Calculated properties

With HSE06, we obtain for a defect pair of C substituting for B and C substituting for B (C(B)–C(B)) in h-BN (at the measured lattice, charge +1, spin 1/2, about C2v symmetry, nucleus: N with 2 C at 1.39 Å and 1 B at 1.52 Å, 1.39 Å from the atom with the most spin) a principal component of A(¹⁴N) with the smallest absolute value of -9.54 MHz, an intermediate-magnitude principal value of the ¹⁴N hyperfine tensor of -10.1 MHz, a largest-magnitude principal value of the ¹⁴N hyperfine tensor of -19.6 MHz and a core-polarization correction to the ¹⁴N Fermi-contact hyperfine coupling of 4.70 MHz.
Calculations on a defect pair of Mg substituting for Al and Y substituting for Al (Mg(Al)–Y(Al)) in AlN (charge 0, spin 1/2, about Cs symmetry, nucleus: N with 3 Al at 1.85 to 1.88 Å and 1 Y at 2.14 Å, 3.7 Å from the atom with the most spin, mean of 2 alike) with HSE06 yield a principal component of A(¹⁴N) with the smallest absolute value of -0.35 MHz, an intermediate-magnitude principal value of the ¹⁴N hyperfine tensor of -0.57 MHz, a largest-magnitude principal value of the ¹⁴N hyperfine tensor of 3.01 MHz and a core-polarization correction to the ¹⁴N Fermi-contact hyperfine coupling of -1.16 MHz.
Calculations on a defect pair of Be substituting for Ga and Ca substituting for Ga (Be(Ga)–Ca(Ga)) in GaN (charge -1, spin 1/2, about C1 symmetry, nucleus: N with 1 Be at 1.79 Å and 3 Ga at 1.94 to 1.95 Å, 2.65 Å from the atom with the most spin) with HSE06 yield a principal component of A(¹⁴N) with the smallest absolute value of 10.7 MHz, an intermediate-magnitude principal value of the ¹⁴N hyperfine tensor of 10.7 MHz, a largest-magnitude principal value of the ¹⁴N hyperfine tensor of 25.1 MHz and a core-polarization correction to the ¹⁴N Fermi-contact hyperfine coupling of -4.60 MHz.